Computed values

* Ta3Zn2N [P4132], Hf substituting for Ta, 1 in 12: r²SCAN+SOC substitution energy E<sub>sub</sub> -0.20 eV